Compound  Symmetry  Functional  Remark  Mixing energy relative to LuPd4 and LuAu4 in the I4/m structure [meV/atom]
LuPd2Au2  C2/m  BEEF-vdW  doubtful: it includes the strain energy of another functional's geometry  -31.37